Within ωB97M-V//ωB97X-D3(BJ), the gas-phase dissociative electron attachment e⁻ + dmap → (CH3)2NCH2CHCH3 + O⁻ (parent molecule: 1-dimethylamino-2-propoxyl radical) (remark: not checked against measurements) is found to have a thermodynamic threshold energy at 0 K of 2.60 eV.

Within r²SCAN with HSE06 band edges, Ti on Cu's site in Cu2O (Pn-3m) (with the pure elements as reservoirs) (remark: not checked against measurements) is found to have a formation energy (E_F = E_g/2) of -1.28 eV and a preferred defect charge q with the electron chemical potential at mid-gap of 1 e.

Within ωB97M(2)//PBE0-D3(BJ), the gas-phase reaction TeCl(NiPr2) → TeCl + NiPr2 (remark: not checked against measurements; spin-orbit coupling is treated only roughly) is found to have a bond dissociation enthalpy at 298 K of 204.8 kJ/mol.

the gas-phase reaction MoOF4 + cyclo[OSiH2OSiH2] → MoO(OSiH2OSiH2F)F3 (second reactant: a molecular model of a siloxane ring of two Si; surface modeled: silica) was studied in PW6B95-D3(BJ)//ωB97X-D3(BJ) (remark: not checked against measurements), where its ΔH‡ (298 K, singlet path, vs. separated reactants) equals -33.2 kJ/mol.

Within HSE06 (relaxed in HSE06), N on O's site in amorphous In-Zn oxide (In:Zn = 1:3) (at an O site originally bonded to Zn at 1.93 Å, Zn at 1.96 Å, In at 2.17 Å, Zn at 2.19 Å) (remark: a learned potential made the glass; not checked against measurements, and a related check on crystals missed; the RPA puts such levels lower in energy; one site in one model) is found to have an E_CBM - E(+/-) of 0.45 eV.

Within RPBE//rev-vdW-DF2, surface decomposition of SiCl2F2* to SiCl2F* + F* on the Si termination of TiSi2(111) in the C54 phase (remark: DFT didn't follow the whole path; the reactant is unbound in this method, so this means little) is found to have an E_TS − E_IS, with the adsorbed reactant as initial state of 0.96 eV.

Within LAK ΔSCF on r²SCAN geometries, an O atom (bonded to 1 Ti at 1.94 Å and 2 Hf at 2.02 to 2.29 Å; 5.2 Å from the defect's centre; 2.0 Å into the monoclinic HfO2(010) from the electrode's outer plane) at an O vacancy (4.3 Å into the monoclinic HfO2(010) from the electrode's outer plane) in a stack of TiN(001)/monoclinic HfO2(010)/TiN(001) capacitor with excess oxygen (3.7 atoms/nm²) (remark: atoms' shifts narrowly missed their lab check; one small model of the interface; includes a wider rearrangement of the stack) is found to have an O 1s binding energy shift with respect to the same atom without the defect of 0.40 eV.

Within r²SCAN+rVV10, a shorted metal-ferroelectric-metal structure of Pca2_1 Hf0.5Zr0.5O2(001) with W(110) as top and bottom electrodes (8 cation planes thick, ordered alloy, bcc W strained to fit the film, abrupt single-domain model, polarization counted from cubic fluorite, with 1/2 O added and 1/2 H added for each outermost cation at its top interface, polarized away from the top interface) (remark: not checked against measurements) is found to have a change in electron barrier height at the top interface relative to the stoichiometric interface of 0.05 eV.

Within r²SCAN-D4/SMD//B3LYP-D4, Ti-O bond breaking by HF(aq) plus H3O⁺(aq) in TiO2 modeled as a Ti(OH)2F-OTi(OH)3 cluster (3 further explicit waters, etchant at 1 mol/L, its parts already together, a path on which the metal first binds the new group) (remark: this method missed its lab check; the change with temperature is unreliable; the metal has fewer neighbors than in many solids, so may react far more easily than its film; the metal may hold too few waters; ωB97M-V's barriers on metals are below measured ones; forms with a further bridge, which can be much lower, were left out) is found to have a log10 k (Eyring, per bond, k in s⁻¹, 80 °C, 1 M preassociated etchant) of 4.5.

Within PBEsol ΔSCF on r²SCAN+rVV10 geometries, a surface Zr atom (bonded to 6 O, and to O of the adsorbate; 1.7 Å below the adsorbate-free surface's top heavy atom) beside reacted CF3COOH (split into C2F3O2 (on Zr) and H (on O)) on surface-hydroxylated m-ZrO2(-111) (4.5 OH_br/nm²) (coverage 0.75 per nm²) (remark: its lab check passed, but had no case like this; its calibration, in a metal, may not carry over; other products may be lower; less sure for a transition metal in a compound) is found to have a Zr 3d5/2 binding energy (referenced to the vacuum level of the adsorbate-free surface, calibrated to one measured line) of 185.98 eV.

As in place of one Rh atom 3.7 Å below the Rh(100) surface was studied in rev-vdW-DF2 (remark: this method missed its lab check on pure metals), where its energy change on replacing one rhodium atom with arsenic drawn from gaseous AsH3 less 3/2 H2, the removed atom going to solid rhodium equals -0.81 eV.

Al_{Ti} in Al3 Ti1 (I4/mmm) (D022 structure) was studied in RPBE + defect scattering theory (remark: not checked against measurements), where its isotropic average of the dilute-limit defect resistivity per at.% equals 28.6 μΩ cm per at.%.

The reaction Al(CH3)3(g) → Al(CH3)2* + CH3* (dissociative adsorption; Al(CH3)2 goes to the P atom and CH3 to the In atom) at the two atoms of one dimer (bare In and bare P) on pristine mixed-dimer-terminated InP(001)-2×4 (2.77 nm² cell) was studied in r²SCAN+rVV10 (remark: this method missed its lab check on barriers), where its transition-state energy relative to the adsorbed state equals 0.10 eV, its ΔE_TS with reactants at infinite separation as reference equals -1.07 eV and its reverse activation energy equals 0.00 eV.

Within r²SCAN+rVV10, a Si dangling bond (backed by three Si, a centre of the Pb family) near the interface of SiO2 on Si(001) (model 2) (1.1 Å into the Si from interface 1, total charge 0, reaction: Si• + H2 → Si-H + H) (remark: one path at one site in one model; the released atom ends up bonded, not free; the same calculation in HSE06 missed its lab check) is found to have an E_IS − E(DB⁰) − E(H2, gas) of 0.05 eV, a saddle-point energy relative to the neutral dangling bond and H2 at infinite separation of 0.88 eV and a reaction energy referenced to isolated reactants, with the products fully separated of 1.28 eV.

An In atom (bonded to 5 O at 2.05 to 2.22 Å) in amorphous In-Ga-Zn oxide (In:Ga:Zn = 4:2:3) (defect-free, quenched sample 3) was studied in r²SCAN with semicore states (remark: such values missed their lab check, which had only other elements; a learned potential made the glass), where its ¹¹⁵In quadrupole coupling C_Q (eQV_zz/h) equals 239 MHz.

Within rev-vdW-DF2, the reaction MoH2* → MoH* + H* on Si-terminated Mo5Si3(110) is found to have a Mo-H bond length in the transition state (breaking bond) of 2.22 Å, a modulus of the imaginary harmonic frequency of the transition structure on a rigid slab of 381 1/cm, a q_Bader(ads) at the TS of -0.49 e and a ZPE correction to the forward barrier of -0.05 eV.